Computed values

crystal & system & functional & remark & result \\
\hline
bare hexagonal La2O3(0001) & I atom (in H2ISi; bonded to Si, and to La of the surface) of reacted SiH2I2 (split into H2ISi (on La and O) and I (on La)), coverage 0.83 per nm² & r2SCAN on r2SCAN+rVV10 geometries & other products may be lower; a little less sure, as it converged slowly & final-state partial charge on I from Bader analysis, including the charge of the core hole 0.11 e; adsorbate Bader electron gain in the core-hole state (overstates charge transfer) 0.16 \\
clean (-111) face of HfO$_{2}$ in the monoclinic phase & I atom (in I3Ti; bonded to Ti) of reacted TiI4 (split into I3Ti (on Hf and O) and I (on Hf)), coverage 0.76 per nm² & r2SCAN on r2SCAN+rVV10 geometries & other products may be lower & ground-state Bader charge of I -0.50 e; final-state partial charge on I from Bader analysis, including the charge of the core hole 0.12 e; adsorbate Bader electron gain in the core-hole state (overstates charge transfer) 0.31 \\